| compound | case | method | remark | segregation energy at the most stable site, relative to an interstitial site in bulk Ir (negative = favorable segregation) [eV] |
|---|---|---|---|---|
| B at the Ir(111)/N-terminated wurtzite AlN(000-1) coincidence interface | one solute atom per 0.77 nm², matched at 4:3 surface cells, rotated by 30°, AlN strained by 1% and 1% | r²SCAN | not checked against measurements; an idealized interface, with no sites tried inside the AlN | -1.36 |